In experiments on Al5O6(BO3) (Cmc21), the bulk modulus is 148 GPa (ceramic, 99% dense). According to DFT-r2SCAN, Al5O6(BO3) (Cmc21) has a bulk modulus of 174 GPa. According to DFT-r2SCAN, NbO(AsO4) (Cc) has a bulk modulus of 57 GPa. At the DFT-r2SCAN level, Bi2HgO4 (C2/m) shows a bulk modulus of 37 GPa. According to DFT-r2SCAN, Zr2BS MAX phase has a bulk modulus of 148 GPa. At the r²SCAN+rVV10 level, BiSb3Te3 (R3m) shows a bulk modulus of 34 GPa. According to DFT-r2SCAN, Co2ZnGe (Fm-3m) has a bulk modulus of 187 GPa. According to DFT-r2SCAN, HfTiW4 (F-43m) has a bulk modulus of 229 GPa. At the DFT-r2SCAN level, Zr2Ni2Cu (Immm) shows a bulk modulus of 154 GPa. At the DFT-r2SCAN level, Cu2SnSe2S (Cc) shows a bulk modulus of 66 GPa. According to DFT-r2SCAN, Ba4Lu6O13 (Iba2) has a bulk modulus of 107 GPa. At the DFT-r2SCAN level, La5IrS4 (I4/mmm) shows a bulk modulus of 80 GPa. At the DFT-r2SCAN level, Ti4GeSi7 (I212121) shows a bulk modulus of 146 GPa. According to r²SCAN+rVV10, YTlSn (I41/amd) has a bulk modulus of 64 GPa. At the DFT-r2SCAN level, Y2BeO4 (Pnma) shows a bulk modulus of 118 GPa. According to DFT-r2SCAN, wurtzite-stannite Cu2HgGeS4 has a bulk modulus of 76 GPa. According to DFT-r2SCAN, BeSiAsP (Cc) has a bulk modulus of 92 GPa.